Computed values

| crystal | system | functional | remark | result |
|---|---|---|---|---|
| gaseous W(C2H4)(CO)5⁻ | in loosely held pieces, anion of: pentacarbonyl(ethylene)tungsten | ωB97M-V//ωB97X-D3(BJ) | - | 2S+1 (ground state) 2 |
| gaseous CoH(SiHCl2)Cl2 | - | ωB97M-V//ωB97X-D3(BJ) | a species has a lower, rearranged form | multiplicity of the electronic ground state 4 |
| gaseous Co(iPr-amd)2⁻ | anion of: bis(N,N'-diisopropylacetamidinato)cobalt | ωB97M-V//ωB97X-D3(BJ) | the ion is at best metastable | 2S+1 (ground state) 3 |
| gaseous Ru(NH2)(hfac)(CO)2⁺ | cation of: amidodicarbonyl(hexafluoroacetylacetonato)ruthenium | ωB97M-V//ωB97X-D3(BJ) | - | 2S+1 (ground state) 2 |